According to GAM, SrHfF6 (R-3) (remark: doubtful) has a harmonic mean of the directional hole effective masses of 6.384 m0.
At the optB88-vdW level, CF4 (Cmc21) (remark: doubtful) shows a harmonic mean of the directional hole effective masses of 4.707 m0.
At the r2SCAN level, BaGe7P12 (R-3) shows a harmonic mean of the directional hole effective masses of 0.467 m0.
According to PBEsol, MnGe2O5 (P-1) (on the lattice of HgGe2O5) (remark: doubtful) has a harmonic mean of the directional hole effective masses of 7.080 m0.
At the HSE12 level, BaPb3O4 (Cmmm) (remark: doubtful) shows a harmonic mean of the directional hole effective masses of 0.193 m0.
At the HSE06 level, CsCl-type CsBr (remark: doubtful) shows a harmonic mean of the directional hole effective masses of 1.331 m0.
According to PBEsol, AgCdSbS4 (P1) (remark: doubtful) has a harmonic mean of the directional hole effective masses of 1.954 m0.
At the TASK level, SeOF2 (Pca21) (remark: doubtful) shows a harmonic mean of the directional hole effective masses of 1.966 m0.
According to PBEsol, Cs4ZnCdSb2H2 (Pm) (ε_[001] = -1%, uniaxial) (remark: doubtful) has a harmonic mean of the directional hole effective masses of 0.395 m0.
At the r2SCAN+D3(BJ) level, post-perovskite MgSiO3 (ε_[100] = +2.4%, uniaxial) (remark: doubtful) shows a harmonic mean of the directional hole effective masses of 1.557 m0.
According to BEEF-vdW, LiNb13O33 (C2/m) has a harmonic mean of the directional hole effective masses of 8.467 m0.
According to PBEsol+D3(BJ), AgCd2GaS4 (Pmn21) has a harmonic mean of the directional hole effective masses of 0.413 m0.
At the MVS level, Ba5Sb2OTe (P4/mmm) (using the Ba5Sb2OSe cell parameters) shows a harmonic mean of the directional hole effective masses of 0.317 m0.
At the rVV10 level, C4H6N4O3Se2 (P-1) (remark: doubtful) shows a harmonic mean of the directional hole effective masses of 5.426 m0.
According to r2SCAN, Mn4TaNbO9 (P3c1) (remark: doubtful) has a harmonic mean of the directional hole effective masses of 2.187 m0.
At the PBEsol level, WO3 (P-421m) (remark: doubtful) shows a harmonic mean of the directional hole effective masses of 1.670 m0.